Calculated properties

[rev-vdW-DF2] Ni(CO)3* on Al/Ni-terminated NiAl(110): shortest bond from adsorbate Ni to surface Ni = 2.43 Å, shortest bond from adsorbate Ni to surface Al = 2.48 Å, shortest bond from adsorbate C to surface Ni = 1.85 Å, longest Ni-C bond length within the adsorbate = 1.95 Å, longest C-O bond length within the adsorbate = 1.18 Å